Computed values

Q: What does r2SCAN meta-GGA give for ScTaCo4 (F-43m)?
A: The average Bader volume per Sc atom is 9.8 Å3, the average Bader volume per Ta atom is 15.8 Å3 and the average Bader volume per Co atom is 13.3 Å3.